Simulation summary

When HfMo5CN5 (P3m1) (-0.75% biaxial strain in the (0001) plane) is calculated with DFT (PBE), the strain normal to the (0001) plane is 0.392 %.
We ran DFT (PBEsol) on MnO (R-3m) (-1% biaxial strain in the (0001) plane) and found that its strain normal to the (0001) plane is 1.189 %.
When Ti2NBr (P-6m2, No. 187) (biaxial ε∥ = -2%, (0001) plane) is calculated with DFT (PBEsol), the strain normal to the (0001) plane is 0.855 %.
When GeBiSbTe4 (R3m, No. 160) (biaxial ε∥ = +2%, (0001) plane) is calculated with DFT (PBEsol), the strain normal to the (0001) plane is -2.291 %.
We ran rev-vdW-DF2 on GeBi3SbS7 (P3m1, No. 156) (biaxial ε∥ = -2%, (0001) plane) and found that its strain normal to the (0001) plane is 2.007 %.
We ran DFT (PBE) on BaSr2Ti3O9 (P-3m1, No. 164) (biaxial ε∥ = +1%, (0001) plane) and found that its strain normal to the (0001) plane is -0.560 %.
When h-boron nitride (biaxial ε∥ = -1.5%, (0001) plane) is calculated with rev-vdW-DF2, the strain normal to the (0001) plane is -0.253 %.
We ran DFT (PBE) on FeCoNi (P3m1, No. 156) (biaxial ε∥ = +1%, (0001) plane) and found that its strain normal to the (0001) plane is -0.658 %.
When WMoS2Se2 (P-6m2) (+2% biaxial strain in the (0001) plane) is calculated with PBE+D3(BJ), the strain normal to the (0001) plane is -0.691 %.
When Fe4GeSi3 (R3, No. 146) (biaxial ε∥ = +3%, (0001) plane) is calculated with DFT (PBE), the strain normal to the (0001) plane is -1.834 %.
We ran DFT (LDA) on Hf2NbCr2N5 (R3m) (-2% biaxial strain in the (0001) plane) and found that its strain normal to the (0001) plane is 2.004 %.
When CoCu3Al3 (R3m, No. 160) (biaxial ε∥ = -1.2%, (0001) plane) is calculated with DFT (PBEsol), the strain normal to the (0001) plane is 0.656 %.
We ran DFT (PBEsol) on Zr5C2N3 (R-3m) (-2.4% biaxial strain in the (0001) plane) and found that its strain normal to the (0001) plane is 1.631 %.
We ran DFT (PBEsol) on BiAlO3 (R3m, No. 160) (biaxial ε∥ = +1.5%, (0001) plane) and found that its strain normal to the (0001) plane is -0.408 %.
When Cd3Be3SSe5 (P3m1) (-3% biaxial strain in the (0001) plane) is calculated with DFT (PBE), the strain normal to the (0001) plane is 1.571 %.
We ran DFT (PBEsol) on TeO3 (tellurium trioxide) (R-3c, No. 167) (biaxial ε∥ = -1.5%, (0001) plane) and found that its strain normal to the (0001) plane is 0.967 %.
We ran DFT (PBE) on CrAl5 (P6322) (-1.5% biaxial strain in the (0001) plane) and found that its strain normal to the (0001) plane is 0.636 %.
We ran PBE+D3(BJ) on 3R-molybdenum diselenide (R3m, No. 160) (biaxial ε∥ = -0.75%, (0001) plane) and found that its strain normal to the (0001) plane is 0.469 %.
When In4TeSeS2 (P3m1) (+2% biaxial strain in the (0001) plane) is calculated with PBE+D3(BJ), the strain normal to the (0001) plane is -1.689 %.
We ran DFT (PBEsol) on LaAl3C3 (P63/mmc, No. 194) (biaxial ε∥ = -2.4%, (0001) plane) and found that its strain normal to the (0001) plane is 1.080 %.
We ran DFT (PBEsol) on hexagonal gadolinia (biaxial ε∥ = +2%, (0001) plane) and found that its strain normal to the (0001) plane is -2.361 %.
We ran PBE+D3(BJ) on W4Se7Te (P3m1, No. 156) (biaxial ε∥ = +3%, (0001) plane) and found that its strain normal to the (0001) plane is -1.128 %.
We ran DFT (PBE) on Mg2Cd2Zn3O7 (R3m, No. 160) (biaxial ε∥ = -2.4%, (0001) plane) and found that its strain normal to the (0001) plane is 1.743 %.
We ran r2SCAN+D3(BJ) on TaMo3S8 (P-6m2, No. 187) (biaxial ε∥ = -1%, (0001) plane) and found that its strain normal to the (0001) plane is 0.325 %.